Sr3MgSe4 (P4/mmm)
functional: WC
hole mass (harmonic mean over directions): 0.419 m_e

TiAlRu (Pmma), 2 + 2 superlattice
functional: PBEsol
volume: 15 Å³ per atom

RbAlAsH (R3m)
functional: PBEsol
energy of formation: -0.4 eV per atom

Ba2SrMgSe4 (P2/m)
functional: r2SCAN
hole mass (harmonic mean over directions): 0.478 m_e